DFT results

SnO (space group Pmn21, #31), two-dimensional (2D) nanosheet, number of layers: 3; PBE+D3(BJ); average nearest-neighbor distance: 2.152 Å; distance between the outermost atomic planes: 14.16 Å; mean interlayer spacing ⟨d⟩: 5.744 Å
HfO2 (space group P42/nmc), (100) surface, 7.1 Å film; DFT-r2SCAN; average nearest-neighbor distance: 2.004 Å; extent of the slab's atomic coordinates along the surface normal: 5.618 Å; minimum distance between any two atoms: 1.990 Å
rutile VO2, (100) face, 11.5 Å thick; DFT-PBE; average nearest-neighbor distance: 1.859 Å; extent of the slab's atomic coordinates along the surface normal: 11.14 Å; minimum distance between any two atoms: 1.753 Å
wurtzite AlAs, (10-10) face, 6.9 Å thick; DFT-PBEsol; average nearest-neighbor distance: 2.410 Å; extent of the slab's atomic coordinates along the surface normal: 5.146 Å; minimum distance between any two atoms: 2.370 Å